Calculated properties

According to HSE06, TlMnCl3 (Pnma) has a theoretical smallest direct gap of 5.25 eV and a theoretical E_gap with SO coupling of 5.08 eV.
According to isotropic Eliashberg theory in r2SCAN, ZnCuBa2 (P63/mmc, hexagonal) has an isotropic Migdal–Eliashberg critical temperature of 0.4 K.